Calculated properties

## MgO, Ni atom occupying a Mg lattice site (Ni_Mg), charge +1, spin 1/2, about D4h symmetry, nucleus: O with 1 Ni at 1.95 Å and 5 Mg at 2.11 to 2.31 Å, 1.95 Å from the atom with the most spin, mean of 4 alike
r²SCAN on HSE06 geometries results
remark: in a test radical the isotropic part was over 25% off the all-electron value
¹⁷O A_iso: -8.30 MHz
A_dip(¹⁷O) (A∥ = A_iso + 2A_dip): 2.02 MHz

## Pd3 cluster on Al(111), lowest in energy among the flat-lying isomers
r²SCAN+rVV10 results
smallest Pd-Pd separation within the cluster: 2.84 Å
distance to the nearest surface Al atom: 2.40 Å
Hirshfeld net spin population N↑ − N↓ of the cluster: 0.0 Bohr magnetons
adhesion energy of the cluster to the support, without cluster relaxation energy (positive = attractive): 10.88 eV

## reconstructed clean m-HfO₂(001) surface, subsequently with O exchanged for 2 Cl (5.7 per nm²), recoil ejection of HfCl4 from the surface, Hf at z_top − 1.98 Å (z_top = highest atom), HfCl₄ kicked as one unit along the outward normal with its shared ligands, bonded to the surface via 1 Hf-O and 2 Cl-Hf, A = 1.06 nm², T = 0 K, 3.703 eV recoil, single trajectory
r²SCAN molecular dynamics results
remark: may be off, as the trajectory didn't conserve energy well
force on HfCl₄ at 497.03 fs (positive back toward the surface): 0.06 eV/Å
force on HfCl₄ at 590.02 fs (positive back toward the surface): 0.04 eV/Å

## Ga adatom on Pt(100)
r²SCAN+rVV10 results
distance to the closest Pt atom at the energetically most favorable site: 2.45 Å
vertical distance above the outermost atom of the clean surface, at the minimum-energy site: 1.41 Å
Bader charge q in the most favorable site: 0.72 e
adatom spin moment magnitude (Hirshfeld) at the preferred adsorption site: 0.00 Bohr magnetons

## otherwise clean GaP(110), reaction C2H5* → H* + C2H4(g) (β-hydride elimination; the group's β H atom goes to a surface P atom that is bonded to its site) at two bonded surface atoms (Ga-C2H5 and bare P), 1.25 nm² cell
transition-state theory on HSE06-D3(BJ)//r²SCAN+rVV10 results
remark: not checked against measurements
log10 of the rate constant in s⁻¹ at 400 °C: 4.9
log10 of the rate constant in s⁻¹ at 550 °C: 6.3
log10 of the rate constant in s⁻¹ at 700 °C: 7.3

## monoclinic ZrO2 (P21/c), Sr on Zr's site next to Ta on Zr's site, charge -2, spin 1/2, about C1 symmetry, nucleus: Ta with 7 O at 1.95 to 2.27 Å, part of the defect and with the most spin
PBEsol on HSE06 geometries results
net spin within the atom's Voronoi cell: 0.458 electrons

## the gas-phase ligand exchange IrCl(CO)3 + SiH(CH3)3 → IrH(CO)3 + SiCl(CH3)3
ωB97X-D3(BJ) results
change in entropy from reactants to products at 298 K and 1 bar: 5.8 J/(mol K)
ZPE correction to ΔH_rxn: -2.2 kJ mol⁻¹

## reaction SiH* → H* + Si* on Si-terminated Mo3Si(110) precovered with 5.9 O per nm², surface cell area 1.35 nm²
rev-vdW-DF2 results
remark: this method missed its lab check on clean surfaces' barriers; the layer rearranges into a higher form than its reference, and a lower one may exist
reaction barrier measured from the adsorbed reactant: 0.47 eV
reverse reaction barrier with respect to separately adsorbed products: 0.35 eV
transition-state destabilisation relative to the clean surface, both energies referenced to the gas (positive = less stable): 0.35 eV

## nitrogen at the Σ7 (111) twist grain boundary in fcc Cu, interstitial impurity, 0.86 impurity atoms per nm²
PBEsol + Landauer transport results
remark: the same calculation in r2SCAN missed its lab check on pure metals' clean boundaries; the solute changed the boundary's structure; may not be converged
increase in resistance-area product over the clean boundary: 0.093 fΩ m²
resistance–area product (RA): 0.199 fΩ m²
mean electron reflection probability: 18.1 %
area-normalized Landauer conductance: 0.9131 ×10¹⁵ S/m²

## the reaction cyclo[CH(SiI3)CHCHCHCH]* → cyclo[CH(SiI2)CHCHCHCH]* + I* on Ni/Si-terminated NiSi(010) (axes b < a < c)
rev-vdW-DF2 results
TS Si···I distance (bond cleavage): 3.03 Å
abs(ν_imag) at the TS, rigid slab: 34 cm-1
net Bader charge of the adsorbate at the transition state: -1.54 e
ZPE(TS) − ZPE(reactant state): -0.03 eV

## S diffusion along the coincidence interface of Ir(111) with Ti-terminated TiN(111), matched at 16:13 surface cells, rotated by 13.9°, TiN strained by 0.8% and 0.8%
r²SCAN results
remark: this method missed its lab check; an idealized interface
ΔE_seg (reference: most stable solute site in bulk Ir, negative = segregation favored): -1.35 eV

## Nb_3/ML-MoTe₂ (ML = monolayer), no chemical reaction with the support
r²SCAN+rVV10 results
remark: this method missed its lab check; the heaped form may be barely stable, or a saddle
E(heaped or upright) − E(flat-lying): 0.90 eV

## O₄SiZr (#141), Cd atom occupying a Zr lattice site (Cd_Zr)
DD-RSH-CAM results
remark: a charge may not be stable
(0/-) charge transition level above the VBM: 1.96 eV
(0/-) charge transition level below the CBM: 6.04 eV
(-/2-) charge transition level above the VBM: 2.08 eV
(-/2-) charge transition level below the CBM: 5.92 eV

## HI adsorbed on Mo(110) precovered with 10.7 F per nm², 1.12 nm² cell
r²SCAN+rVV10//rev-vdW-DF2 results
remark: the same calculation in rev-vdW-DF2 missed its lab check on clean surfaces; an adsorbed state may be short-lived; the layer has a lower arrangement that the search missed
adsorption energy (negative values indicate binding): -0.66 eV
E_ads − E_ads(clean surface), positive if weaker: 0.34 eV

## reaction Co(acac)2* → Co(acac)* + acac* on Al/Co-terminated CoAl(110), acac: acetylacetonate
harmonic transition-state theory on optB88-vdW//rev-vdW-DF2 results
remark: the same calculation in rev-vdW-DF2 missed its lab check on barriers; the program warned about an electronic state
log10 k_fwd (s⁻¹) at 200 °C: 1.2
log10 k_fwd (s⁻¹) at 300 °C: 3.6
log10 k_fwd (s⁻¹) at 400 °C: 5.3
log10 of the reverse rate constant in s⁻¹ at 300 °C, per site at unit coverages: -0.4

## HfO₄Zr (#7), La atom occupying a Zr lattice site paired with an O vacancy (La_Zr–V_O), 1Hf+2Zr-coordinated O site (mean 2.11 Å), net spin polarization 1 μB in the +2 charge state and 0 μB in the +1 charge state
HSE06 results
remark: the host also self-traps holes; such energies were too low in their lab check
Franck-Condon photoionization energy for hole release from charge +2: 1.92 eV

## clean hexagonal La₂O₃(0001), surface O atom (bonded to O and 4 La; 2.2 Å below the adsorbate-free surface's top heavy atom) beside reacted ClF3 (split into ClF (on La) and 2 × F (on La)), surface concentration Γ = 0.83 nm⁻²
HSE06 ΔSCF on r²SCAN+rVV10 geometries results
remark: its lab check passed, but had no case like this; other products may be lower; a little less sure, as it converged slowly
O 1s binding energy (referenced to the vacuum level of the adsorbate-free surface, calibrated to one measured line): 536.24 eV

## bare Si(100), with buckled dimers (p(2×2)), band of the symmetric N-C stretch of CH3 bonded to N (mixed with the rock of CH3 bonded to N; the higher in wavenumber of 2 such; 2 modes per cell) at the reacting site after the step HfCp(NMe2)3 → Hf(C5H5)(NMe2)2* + NMe2*, 1.2 nm² cell
PBEsol results
remark: the product may have lower forms
mean harmonic wavenumber weighted by IR intensity: 963 cm-1

## a-Ga₂O₃, Ga atom (bonded to 5 O; 3.83 Å from the defect) at an O vacancy (charge 0; the missing O was bonded to 3 Ga; nearest metals Ga at 1.4 Å, Ga at 1.8 Å, Ga at 2.2 Å, Ga at 2.8 Å and Ga at 3.0 Å)
HSE06 on r²SCAN geometries results
remark: such values missed their lab check; a learned potential made the glass; the sign means little, as η is near 1
NQCC C_Q for Ga-71: 23.1 MHz

## amorphous oxide with a metal composition of In:Ga:Zn = 2:3:1, O atom (neighbours Ga at 1.86 Å (which has 4 O), In at 2.04 Å (5 O), In at 2.31 Å (5 O); 1.98 Å from the defect) at an O vacancy (charge +2; the missing O was bonded to 1 In and 2 Ga; nearest metals Ga at 2.2 Å, In at 2.2 Å, Ga at 2.8 Å, Zn at 3.0 Å and In at 3.1 Å)
r²SCAN with half a core hole results
remark: such values missed their lab check; a learned potential made the glass
O K-edge XANES onset shift (same atom, with defect minus without): -0.48 eV
shift of the intensity-weighted mean energy of the O K-edge absorption vs. the same atom with the defect absent: -0.21 eV

## GaInO₄Zn (#160), Gd atom occupying an In lattice site (Gd_In), modeled as ordered, uncharged defects at 1E20/cm³
r²SCAN + T-matrix and Boltzmann transport results
remark: this method missed its lab check; the real, disordered material conducts heat much less well
average phonon-defect scattering rate at 0.5 THz due to the mass difference only: 0.0022 ns⁻¹
average phonon-defect scattering rate at 1 THz due to the mass difference only: 0.038 ns⁻¹
average phonon-defect scattering rate at 1.5 THz due to the mass difference only: 0.24 ns⁻¹
average phonon-defect scattering rate at 2 THz due to the mass difference only: 1.1 ns⁻¹
average phonon-defect scattering rate at 3 THz due to the mass difference only: 9.1 ns⁻¹
average phonon-defect scattering rate at 4 THz due to the mass difference only: 15 ns⁻¹

## hydroxylated α-cristobalite SiO₂(101) (single silanols, 4.9 OH/nm²), O atom (bonded to C and In; accepting 2 H bonds from O) of intact adsorbed InMe2(OiPr), surface concentration Γ = 0.61 nm⁻²
PBEsol ΔSCF on r²SCAN+rVV10 geometries results
remark: not checked against measurements; at best metastable, as a reacted form is lower
core-level O 1s binding-energy shift (relative to O bonded to C and In in gaseous InMe2(OiPr)): 0.79 eV

## amorphous Ga-Zn oxide (Ga:Zn = 2:1), O atom (bonded to 2 Ga and 1 Zn at 1.83 to 2.11 Å), defect-free, quenched sample 7
r²SCAN results
remark: such values missed their lab check; a learned potential made the glass
NQCC C_Q for ¹⁷O: -5.54 MHz
quadrupolar asymmetry parameter η_Q: 0.89

## the product complex of the gas-phase protolysis Ta((CH3)3CN)(N(CH3)2)3 + HI → Ta((CH3)3CN)(N(CH3)2)2I + HN(CH3)2, singlet
ωB97X-D3(BJ) results
Ta–N distance (bond broken in the reaction): 2.42 Å
MBO of the Ta–N bond that breaks in the reaction: 0.34
H–I distance (bond broken in the reaction): 2.93 Å
MBO of the H–I bond that breaks in the reaction: 0.00
tantalum–iodine distance for the bond that the reaction forms: 2.80 Å
Mayer bond order (MBO) of the Ta–I bond created during the reaction: 0.87